Simulation summary

Q: What does r2SCAN meta-GGA give for Fe4Ni3 [P-1]?
A: The cell volume per atom is 11.3 Å³ per atom.

Q: What does r²SCAN+rVV10 give for ordered AgGaTe<sub>0.5</sub>S<sub>1.5</sub> [C2]?
A: The shear modulus is 15 GPa and the elastic modulus is 42 GPa.

Q: What does r2SCAN meta-GGA give for a neutral N vacancy in Hf<sub>3</sub>AlN [Cmcm] (N-rich chemical potentials)?
A: The E<sub>form</sub> is 4.65 eV.

Task: estimate the r2SCAN meta-GGA result for InTi4N3 [P63/mmc].
Answer: highest zone-centre vibrational wavenumber excluding the longitudinal-optical (LO) shift 594 1/cm

Task: estimate the r2SCAN meta-GGA result for ZrVAl [I4/mmm].
Answer: ΔH<sub>f</sub> -0.28 eV atom⁻¹

Task: estimate the r2SCAN meta-GGA result for Sc<sub>3</sub>ZrO [P4/mmm].
Answer: net spin moment 0.00 μB/atom

Task: estimate the r²SCAN+rVV10 result for Sc<sub>2</sub>Co<sub>12</sub>P<sub>7</sub> [P-6].
Answer: cell volume per atom 11.2 Å³ per atom

Q: What does HSE06 hybrid DFT give for Bi<sub>2</sub>TeS<sub>2</sub> [Pnma]?
A: The calculated band gap is 1.54 eV.

Q: What does HSE06 hybrid DFT give for ZnIn<sub>2</sub>SnSb<sub>4</sub> [I-42m]?
A: The net spin moment is 0.00 μB/atom.

Q: What does a hydrogen-like model (on r²SCAN+rVV10's band mass) give for the F interstitial in AgIn<sub>2</sub>AsS<sub>2</sub> [I-4m2] (remark: a hydrogen-like estimate)?
A: The E<sub>A</sub> − E<sub>V</sub> is 0.06 eV and the ionization energy of the deepest defect level, measured from the nearer band edge is 0.06 eV.

Task: estimate the r²SCAN+rVV10 result for 1T-vanadium disulfide [P-3m1].
Answer: interlayer sliding barrier 3.11 meV/Å^2 and interlayer slip barrier (harder-to-shear interface if there are two) 3.11 meV/Å^2

Q: What does r²SCAN+rVV10 give for a (001)-oriented surface of arsenic telluride (As<sub>2</sub>Te<sub>3</sub>) [P2<sub>1</sub>/m]?
A: The surface energy per unit area is 0.17 J/m2.